Simulation summary

| formula | space group | system | method | remark | result |
|---|---|---|---|---|---|
| VMn2Zn | P4/mmm, #123 | (110)-oriented surface, d_slab = 6.2 Å | PBEsol | doubtful | work function 4.93 eV |
| In2Sn5 | Immm | (100) surface, 8.5 Å film | HSE12 | doubtful | electronic DOS in a window of about ±0.2 eV centered on the Fermi energy 0.276 states/eV per atom |
| Ta3Mo | I4/mmm, #139 | neutral tantalum vacancy defect (site 3 of 3), cell size N_atoms = 32 | r²SCAN | - | electronic DOS in a window of about ±0.4 eV centered on the Fermi energy 1.028 states/eV per atom |
| Cs2TeO2F4 | C2/m, #12 | (010)-oriented surface, d_slab = 6.3 Å | HSE06 | - | CBM depth below vacuum 1.60 eV |
| TlAsTe2 | R3m, #160 | - | PBEsol | - | K0 39 GPa |
| YInSe3 | P21/m, #11 | (100)-oriented surface, d_slab = 13.9 Å | rSCAN | - | CBM depth below vacuum 3.87 eV |
| Al12Co2Ni | C2/m | - | PET-OMat-S (machine-learned potential) | - | elastic Debye temperature θD 507.9 K |
| MgAg2Zn | Fm-3m, #225 | magnesium-site calcium, substituted fraction x = 1/8 | r²SCAN | - | lattice constant a 6.471 Å; average distance from the impurity site to the 8 nearest atoms 2.921 Å; ΔV/V (per-atom volumes) 2.312 % |
| BaPt2As2 | I4/mmm, #139 | - | MACE-MPA-0 (machine-learned potential) | - | G_VRH 30.05 GPa; VRH-averaged elastic modulus E 80.83 GPa; c11 121.3 GPa; c12 60.70 GPa; c13 68.49 GPa; c33 149.7 GPa |
| Al4N2PSb | Cm, #8 | - | TM | doubtful: the cells may differ in a second way, such as a distortion that only some of them made, so their differences needn't come from the stated change | electronic DOS in a window of about ±0.4 eV centered on the Fermi energy 0.177 states/eV per atom |
| Cu3Al2 | R-3m | (10-11) surface, 9.3 Å film | r²SCAN | doubtful | electronic DOS in a window of about ±0.2 eV centered on the Fermi energy 0.300 states/eV per atom |
| MgHgTe2 | C2/c, #15 | tellurium-site arsenic, substituted fraction x = 1/16 | r²SCAN+D3(BJ)-ATM | - | theoretical occupied-unoccupied gap 0.000 eV |
| Y3AlC3 | Pmma, #51 | carbon-site boron (next to 1 Al), substituted fraction x = 1/12 | MACE-MPA-0 (machine-learned potential) | - | substitution energy 1.07 eV |
| copper silicofluoride | P-1, #2 | - | TASK | - | maximum local spin moment 0.831 Bohr magnetons |
| YMoN3 | P21/m, #11 | (010)-oriented surface, d_slab = 5.4 Å | r²SCAN | - | valence band maximum below the vacuum level 4.23 eV |
| In5Ga3S8 | Cm, #8 | - | rev-vdW-DF2 | - | mass per unit volume 4.387 g/cm^3; average nearest-neighbor distance 2.427 Å; lattice constant a 32.49 Å; cell length b 3.770 Å; unit cell dimension c 6.561 Å; β (conventional cell) 101.6 ° |
| Mn2FeCoN4 | I-4 | Ni substituting for Mn (site 1 of 2), 1 in 8 | HSE06 | - | electronic DOS in a window of about ±0.4 eV centered on the Fermi energy 0.340 states/eV per atom |
| BaIrPtGa2 | P4/nmm, #129 | neutral antisite gallium on the iridium sublattice, cell size N_atoms = 30 | PBEsol | - | electronic DOS in a window of about ±0.4 eV centered on the Fermi energy 0.497 states/eV per atom |
| rock-salt indium mononitride | - | indium-site bismuth, substituted fraction x = 1/16 | PBEsol | - | electronic DOS in a window of about ±0.4 eV centered on the Fermi energy 0.045 states/eV per atom |
| Hf2Ta4C5 | C2/m | - | rev-vdW-DF2 | - | electronic DOS in a window of about ±0.4 eV centered on the Fermi energy 0.324 states/eV per atom |
| Cr2MoVO6 | R3 | neutral V-on-Cr antisite (site 1 of 2), 40-atom cell, from the pure elements | PBEsol | - | formation energy -0.75 eV |
| NiHfP2 | P4/nmm, #129 | neutral native phosphorus interstitial, 32-atom cell, chemical potentials of the pure elements | r²SCAN | - | formation energy 4.43 eV |
| MoPd4 | I4/m, #87 | neutral hydrogen interstitial, cell size N_atoms = 30 | PBEsol | - | electronic DOS in a window of about ±0.4 eV centered on the Fermi energy 0.738 states/eV per atom |
| Cu2CdGeS3Te | Cm, #8 | - | HSE06 | - | theoretical widest band gap in the vicinity of the Fermi level 1.234 eV; theoretical occupied-unoccupied gap 1.234 eV |
| UAuCu4 | F-43m | Zn substituting for Cu, 25% Zn | PBEsol+SOC | not the ground state; doubtful: the run may have ended in a false, metastable or unconverged electronic or spin state | electronic DOS in a window of about ±0.4 eV centered on the Fermi energy 1.318 states/eV per atom; net μ_spin per cell 0.048 Bohr magnetons; maximum local spin moment 0.090 Bohr magnetons; largest orbital moment magnitude on any atom 0.180 Bohr magnetons |
| Gd3YCu2O8 | Amm2, #38 | - | PBEsol | - | electronic DOS in a window of about ±0.4 eV centered on the Fermi energy 0.152 states/eV per atom; electron spin polarization in an energy window around EF 24.11 %; maximum local spin moment 6.843 Bohr magnetons |
| CoCu2Al8 | C2/m, #12 | (001)-oriented surface, d_slab = 9.9 Å | HSE06 | - | electronic DOS in a window of about ±0.2 eV centered on the Fermi energy 0.206 states/eV per atom |
| Zr3Ni4BiAsSb2 | I222, #23 | - | GAM | - | V/N 20.3 Å3/atom |
| CrPd3Cu3 | P63/m, #176 | (0001)-oriented surface, d_slab = 8.8 Å | PET-OMat-S (machine-learned potential) | not the ground state | surface energy 1.33 J/m^2 |
| Cu2Sb-type MnAlGe | P4/nmm | - | PBEsol+DMFT | - | largest persistent d-electron local moment in the paramagnet 2.117 Bohr magnetons; largest equal-time local magnetic moment of any d shell 2.689 Bohr magnetons |
| HfNi2B2 | I4/mmm, #139 | (100)-oriented surface, d_slab = 10.2 Å | r²SCAN | - | average nearest-neighbor distance 2.041 Å; distance between the top and bottom atomic planes of the slab 8.473 Å; shortest interatomic contact 1.747 Å |
| Ti3Cu2Ga | P4/mmm | (101) surface, 10.8 Å film | vdW-DF3-opt1 | - | electronic DOS in a window of about ±0.2 eV centered on the Fermi energy 1.331 states/eV per atom |